Calculated properties

PBEsol+DMFT gives a (111) slab of Cr2Pt6B (space group Fm-3m, #225) (t_film = 9.2 Å) a maximum long-time d-shell magnetic moment in the paramagnetic phase of 4.335 Bohr magnetons and a maximum equal-time d-shell moment of 4.424 Bohr magnetons.